Simulation summary

Formula & Symmetry & Case & Functional & Remark & Result \\
\hline
CH$_3$CH$_2$CH$_2$CH$_2$* → CH$_3$CH$_2$CH$_2$CH* + H* on Ir(211) & - & - & harmonic transition-state theory on r2SCAN+rVV10//rev-vdW-DF2 & the same calculation in rev-vdW-DF2 missed its lab check on barriers & log10(k$_1$/s⁻¹), forward step, T = 200 °C 13.0; log10(k$_1$/s⁻¹), forward step, T = 300 °C 13.1; log10(k$_1$/s⁻¹), forward step, T = 400 °C 13.1; log10 of the reverse reaction rate per site in s⁻¹ at unit coverages and 300 °C 7.0 \\
gaseous ZrCl(OMe)3 & - & name: chlorotrimethoxozirconium & ωB97M-V//ωB97X-D3(BJ) & the ion is at best metastable & Zr 4d character of the excess-electron orbital in the relaxed anion 63 %; Zr 5s character of the excess-electron orbital in the relaxed anion 28 %; r.m.s. radius of the attached electron's orbital in the geometry-optimised anion 1.9 Å \\
reaction acac* → CH3C(CH)O* + CH3CO* on Al-terminated RuAl(100) & - & acac: acetylacetonate & rev-vdW-DF2 & not checked against measurements & ΔE$_{rxn}$ (species adsorbed separately) 0.44 eV \\
third intermediate in the aqueous cleavage of the Si-O bond of Si(OSiH3)F2-OSiH3 (a cluster model of SiO2) by F⁻ & - & 3 further explicit waters, etchant at 1 mol/L, associative path; at this point: adduct & B3LYP-D4/C-PCM & - & length of the Si–O bond to the leaving group 1.957 Å \\
NH-precovered Mo(110) (5.3 NH per nm²) with adsorbed MoCl$_5$ & - & 1.12 nm² cell & RPBE//rev-vdW-DF2 & the same calculation in rev-vdW-DF2 missed its lab check on clean surfaces; the layer rearranges into a higher form than its reference, and a lower one may exist; an adsorbed state may be short-lived; it may split as it lands & adsorption energy (negative values indicate binding) -3.67 eV; coverage-induced change in adsorption energy from the clean surface (positive if weaker) 0.42 eV \\
a-InGaZnO (In:Ga:Zn = 2:1:2) & - & In atom (bonded to 5 O; 2.54 Å from the defect) at an O vacancy (charge +2; the missing O was bonded to 3 In; nearest metals In at 2.5 Å, In at 2.5 Å, In at 2.5 Å, In at 3.3 Å and Zn at 3.4 Å) & DFT (r2SCAN) & such values missed their lab check, which had only other elements; a learned potential made the glass; includes a lasting rearrangement of the glass & ¹¹⁵In C_Q 199 MHz; electric-field-gradient (EFG) asymmetry η 0.20 \\
surface reaction acac(ads) + O(ads) → CH$_3$C(O)CHC(CH$_2$)O(ads) + OH(ads) on Rh(111) & - & acac: acetylacetonate & harmonic transition-state theory on RPBE//rev-vdW-DF2 & - & log10 of the forward reaction rate per site in s⁻¹ at unit coverages and 200 °C 2.6; log10 of the forward reaction rate per site in s⁻¹ at unit coverages and 300 °C 4.5; log10 of the forward reaction rate per site in s⁻¹ at unit coverages and 400 °C 5.9; log10 of the reverse reaction rate per site in s⁻¹ at unit coverages and 300 °C 4.0 \\
OH-terminated amorphous TiO$_2$ (4.1 OH nm⁻²) & - & reaction [C4H9O3P]H* + MoO2Cl2 → [C4H9O3P]MoO2Cl* + HCl at a full inhibitor layer of butylphosphonic acid (bound by BuPO3H2 + OH* → PC4H10O3* + H2O; 3.4 per nm²), 1.46 nm² cell, gas at 10 Pa & transition-state theory on r2SCAN+rVV10 & not checked against measurements; a chelated product may be lower; from a constrained structure, not a true saddle; one patch of a glass that a learned potential made; the products lie above the transition state; the separated products may be too high; with estimated vibrations & log10 of the site-normalised net rate (s⁻¹) at 250 °C, parallel reactions not considered -2.1; log10 of the site-normalised net rate (s⁻¹) at 400 °C, parallel reactions not considered -1.2; log10 of the site-normalised net rate (s⁻¹) at 550 °C, parallel reactions not considered -0.6 \\
3C-SiC & F-43m & O on C's site, charge +2, no free-carrier scattering & r2SCAN + T-matrix and Boltzmann transport & this method missed its lab check on dopants that give free carriers; the defect's scattering is probably a little low; may not be converged in the phonon mesh & threshold defect concentration (10% decrease in lattice thermal conductivity κ$_{lat}$, 300 K) 8e+18 per cm³; threshold defect concentration (50% decrease in lattice thermal conductivity κ$_{lat}$, 300 K) 1.7e+20 per cm³ \\
silicon-I & - & substitutional Al impurity neighboring a substitutional Al impurity, in its lowest form at each charge & hybrid DFT (HSE06) & - & trace of the relaxation volume tensor for q = -1, E$_F$ at the VBM 11.2 Å^3; relaxation volume in charge state -1 with the Fermi level at the conduction band minimum 14.0 Å^3; sensitivity of the defect formation energy to biaxial tensile strain in the (001) plane, charge state -1, electron chemical potential at the VBM -86 meV/%; lowest slope of formation energy vs. tensile strain among defect orientations, uniaxial stress along [110], charge -1, Fermi level at the valence band maximum -66 meV/%; maximum strain derivative of the defect formation energy over orientations, uniaxial tension along [110], charge state -1, Fermi level at the VBM -15 meV/% \\
beta-silicon nitride & - & C-on-Si substitution, charge -3, spin 1/2, about C1 symmetry, nucleus: Si with 4 N at 1.71 to 2.13 Å and 1 C at 1.94 Å, 1.94 Å from the atom with the most spin & PBEsol on HSE06 geometries & this charge is never the stable one & atomic spin population (Voronoi partitioning) 0.000 electrons \\
O-terminated TiN(111) (1 ML of O on the sites of the next N layer, with H on one third of the O atoms) & - & surface Ti atom (bonded to H and 3 O, and to 2 Cl and Mo of the adsorbate; 0.8 Å above the adsorbate-free surface's top heavy atom) beside intact adsorbed MoCl5, coverage 1.08 per nm² & r2SCAN ΔSCF on r2SCAN+rVV10 geometries & its lab check passed, but had no case like this; an idealized termination; may be in another magnetic state; a bond of the surface opens; may include a change of magnetic state & Ti 2p3/2 relative binding energy (substrate line set to zero) 0.16 eV; Ti 2p3/2 XPS shift due to final-state effects, measured from the substrate's own peak -1.30 eV \\
rutile germania & #136 & missing Ge atom, charge -1, spin 1/2, about Cs symmetry, nucleus: O with 1 O at 1.33 Å, part of the defect and with the most spin & DD-PBE0 on HSE06 geometries & the state is in doubt & isotropic hyperfine interaction with the oxygen-17 nucleus -55.9 MHz; oxygen-17 anisotropic hyperfine constant b, defined by A∥ = a + 2b -133 MHz; ¹⁷O nuclear quadrupole coupling e²Qq/h 20.1 MHz; atomic spin population (Voronoi partitioning) 0.750 electrons \\
a-InGaZnO$_4$ at a low density of 5.53 g/cm³ & - & Ga atom (neighbours O at 1.83, 1.84 and 1.86 Å; nearest metal In at 2.94 Å; 1.67 Å from the defect) with the most spin in its sphere at an O vacancy (charge +1; the missing O was bonded to 2 In, 1 Ga and 1 Zn; nearest metals Ga at 1.7 Å, Zn at 2.0 Å, In at 2.5 Å, In at 2.9 Å and Ga at 3.2 Å) & LAK on r2SCAN geometries & a learned potential made the glass; this form is never the stable one in HSE06 & s-like net spin within the atom's PAW radius 0.071 electrons; spin-up minus spin-down p occupancy of the atom's PAW sphere 0.080 electrons; d spin density integrated over the atom's PAW sphere 0.013 electrons \\
amorphous HfO2 with 6.7 OH per nm² & - & reaction Hf(NMe2)4 → HfC8H24N4(H)* (in which the surface's O-H bond parts, with what it took from the surface in brackets; Hf(NMe2)4 = tetrakis(dimethylamido)hafnium) at a full inhibitor layer of acetylacetone (enol) (bound by Hacac + OH* → C5H7O2* + H2O; 3.3 per nm²), 1.19 nm² cell & HSE06-D3(BJ)//r2SCAN+rVV10 & not checked against measurements; one patch of a glass that a learned potential made & ΔE‡ relative to the separated reactants 0.33 eV; activation energy from the adsorbed state 1.14 eV; ΔE‡ shift of the TS level by the inhibitor (inhibited − uninhibited, best site on each) 2.81 eV; ΔE$_r$ for forming the adsorbed products from the non-interacting reactants -0.44 eV \\
amorphous SiO2 with 4.1 OH per nm² & - & band of the O-H stretch of hydrogen-bonded OH bonded to Si (the highest in wavenumber of 3 such; one mode per cell) at the reacting site before the step O-H* + O-SiMe2(NMe2)* → (O)2SiMe2* + HNMe2 (earlier: SiMe2(NMe2)2 binds at O-H and loses NMe2 as HNMe2), 1.5 nm² cell & r2SCAN+rVV10 & such values missed their lab check in r2SCAN+rVV10; one small patch, and a learned potential made the glass; rough for a hydrogen-bonded group & anharmonic vibrational frequency in the Morse approximation 3467 cm^-1 \\